{"formula": "HfZr3Ti5", "sg": "P-6m2, #187", "xc": "r²SCAN", "E_form [eV per atom]": 0.03}
{"formula": "HfTa2B2", "sg": "P4_2/mnm, #136", "xc": "r²SCAN", "E_form [eV per atom]": -0.65}
{"formula": "KMnO4", "sg": "Pnma", "xc": "r²SCAN+U+rVV10", "E_form [eV per atom]": -1.34, "observed": "formation enthalpy -837.2 kJ/mol (298.15 K)"}
{"formula": "Ti4ON", "sg": "I41md", "xc": "r²SCAN+rVV10", "E_form [eV per atom]": -1.75}
{"formula": "Ti3Nb2B4C4", "sg": "R-3m", "xc": "PBEsol", "E_form [eV per atom]": -0.65}
{"formula": "K2LaSb3O10", "sg": "I4_1/amd, #141", "xc": "r²SCAN", "E_form [eV per atom]": -2.05}
{"formula": "Sr3Mg4ON4", "sg": "P2/m, #10", "xc": "r²SCAN", "E_form [eV per atom]": -1.19}
{"formula": "Cs2KYH6", "sg": "P21", "xc": "r²SCAN", "E_form [eV per atom]": -0.41}
{"formula": "AcInO3", "sg": "Imma, #74", "xc": "r²SCAN", "E_form [eV per atom]": -2.77}
{"formula": "Na3MgP2O6N", "sg": "P2_1, #4", "case": "spin polarization neglected", "xc": "r²SCAN+rVV10", "E_form [eV per atom]": -2.35}
{"formula": "Na3Ba2AgTe4", "sg": "P-3m1, #164", "xc": "r²SCAN+rVV10", "E_form [eV per atom]": -1.33}
{"formula": "ZnBe4S5", "sg": "Cmc2_1, #36", "xc": "r²SCAN", "E_form [eV per atom]": -1.16}
{"formula": "Zn3V5O15", "sg": "P-1", "xc": "r²SCAN+U", "E_form [eV per atom]": -2.17}
{"formula": "Na2BaTh2N4", "sg": "R-3m", "xc": "r²SCAN+rVV10", "E_form [eV per atom]": -1.16}
{"formula": "SmRu2Si2", "sg": "I4/mmm", "xc": "LDA", "E_form [eV per atom]": -0.91}
{"formula": "Ir9Zn5GaSi3", "sg": "P3m1, #156", "xc": "r²SCAN", "E_form [eV per atom]": -0.46}